At the r2SCAN level, cubic Ca₃MgO₄ (I4̄3m, No. 217) shows a density of 3.41 g/cm³, an energy above competing phases of 71 meV/atom and a cohesive energy of 5.50 eV/atom.